| crystal | space group | system | method | remark | result |
|---|---|---|---|---|---|
| FeNiP | P-62m | - | r2SCAN+rVV10 | - | average DOS within approximately ±0.2 eV of the Fermi level 0.623 states/eV per atom; spin polarization ratio near the Fermi energy -39.10 %; maximum atom-resolved spin moment 2.324 Bohr magnetons |
| SrPtAl | P-62m | at the lattice parameters of CaPtAl | LDA | - | average DOS within approximately ±0.2 eV of the Fermi level 0.496 states/eV per atom |
| OsPdSb | F-43m | - | PBEsol | - | average DOS within approximately ±0.2 eV of the Fermi level 0.514 states/eV per atom; Fermi velocity averaged over the Fermi surface 6.481 10⁵ m/s |
| PtTeSe | Pmn21 | - | r²SCAN | - | average DOS within approximately ±0.2 eV of the Fermi level 0.563 states/eV per atom; direction-averaged ωp 2.976 eV; direction-averaged ρλ 21.05 10⁻¹⁶ Ω m² |
| Ti4ZnInC2 | P-6m2 | - | PBEsol | - | average DOS within approximately ±0.2 eV of the Fermi level 0.626 states/eV per atom; isotropic shear modulus μ (Hill approximation) 74.79 GPa; isotropic Young's modulus in the Voigt–Reuss–Hill (VRH) scheme 189.4 GPa; second-order elastic constant C11 293.2 GPa; second-order elastic constant C12 81.05 GPa; second-order elastic constant C13 58.47 GPa |
| Lu4Ir2AgAuC2 | I4/mmm | +2.25% shear deformation between [100] and [001] | vdW-DF-C09 | - | average DOS within approximately ±0.2 eV of the Fermi level 0.275 states/eV per atom |
| Cu4Al | C2/m | - | rev-vdW-DF2 | - | average DOS within approximately ±0.2 eV of the Fermi level 0.291 states/eV per atom |
| Mo2IrRh | Cmmm | - | LDA | - | average DOS within approximately ±0.2 eV of the Fermi level 0.541 states/eV per atom; Fermi velocity averaged over the Fermi surface 6.433 10⁵ m/s |
| Hf2TaMo3 | Cmm2 | - | r²SCAN | - | average DOS within approximately ±0.2 eV of the Fermi level 1.005 states/eV per atom; direction-averaged ωp 5.884 eV; direction-averaged ρλ 7.522 10⁻¹⁶ Ω m² |
| LaAgZnGa2 | I-4m2 | - | HSEsol | - | average DOS within approximately ±0.2 eV of the Fermi level 0.317 states/eV per atom |
| Y3Co2Ga | P4/mmm | on the lattice of Sc3Co2Ga | HSE03 | - | average DOS within approximately ±0.2 eV of the Fermi level 0.421 states/eV per atom |
| BaMg2ZnGa | I4mm | - | r²SCAN | - | average DOS within approximately ±0.2 eV of the Fermi level 0.547 states/eV per atom; direction-averaged ωp 4.339 eV; bare in-plane plasma frequency ωp,ab 3.783 eV; ħω_p,c 5.277 eV; direction-averaged ρλ 17.53 10⁻¹⁶ Ω m²; (ρλ)_ab 19.40 10⁻¹⁶ Ω m² |
| AgZr4InC2 | P-6m2 | - | OFR2 | - | average DOS within approximately ±0.2 eV of the Fermi level 0.632 states/eV per atom |
| SrMgCu | P4/nmm | - | r2SCAN+SOC | - | average DOS within approximately ±0.2 eV of the Fermi level 0.637 states/eV per atom |
| ZnNbF6 | P312 | at 10 GPa | rSCAN | - | average DOS within approximately ±0.2 eV of the Fermi level 1.260 states/eV per atom |
| Mg2Ni3As | R-3m | - | PBEsol | - | average DOS within approximately ±0.2 eV of the Fermi level 0.530 states/eV per atom; isotropic shear modulus μ (Hill approximation) 69.52 GPa; isotropic Young's modulus in the Voigt–Reuss–Hill (VRH) scheme 177.5 GPa; second-order elastic constant C11 222.6 GPa; second-order elastic constant C12 75.69 GPa; second-order elastic constant C13 81.07 GPa |
| CoZn3 | I4/mmm | - | HSE06 | doubtful: a missing or small moment may come from starting with too little spin, or none | average DOS within approximately ±0.2 eV of the Fermi level 0.359 states/eV per atom; Fermi velocity averaged over the Fermi surface 5.882 10⁵ m/s |
| AuPt2Zn | I-4m2 | biaxially strained by -2% in the (001) plane | r2SCAN+D3(BJ) | - | average DOS within approximately ±0.2 eV of the Fermi level 0.599 states/eV per atom; Fermi velocity averaged over the Fermi surface 4.410 10⁵ m/s; total energy per atom referenced to zero strain 5.878 meV atom⁻¹; average of the two in-plane principal stresses (tension taken as positive) -3.371 GPa |
| InGa3VSb5 | R3m | - | TASK | - | average DOS within approximately ±0.2 eV of the Fermi level 0.165 states/eV per atom; spin polarization ratio near the Fermi energy 59.17 %; maximum atom-resolved spin moment 2.474 Bohr magnetons |
| YCu5Sb | P4/mmm | - | PBEsol | - | average DOS within approximately ±0.2 eV of the Fermi level 0.509 states/eV per atom |
| Hf4Pd | I4/mmm | - | OFR2 | - | average DOS within approximately ±0.2 eV of the Fermi level 1.027 states/eV per atom |
| V5Mo3 | Cmmm | - | MS0 | - | average DOS within approximately ±0.2 eV of the Fermi level 1.075 states/eV per atom |
| HfCr2N | P4/nmm | - | PBEsol | - | average DOS within approximately ±0.2 eV of the Fermi level 0.528 states/eV per atom; isotropic shear modulus μ (Hill approximation) 70.81 GPa; isotropic Young's modulus in the Voigt–Reuss–Hill (VRH) scheme 195.1 GPa; second-order elastic constant C11 495.7 GPa; second-order elastic constant C12 204.1 GPa; second-order elastic constant C13 136.6 GPa |
| TiFe2Co2Au | Imm2 | biaxially strained by -1% in the (001) plane | LDA | doubtful | average DOS within approximately ±0.2 eV of the Fermi level 0.864 states/eV per atom; spin polarization ratio near the Fermi energy -40.57 %; maximum atom-resolved spin moment 2.149 Bohr magnetons |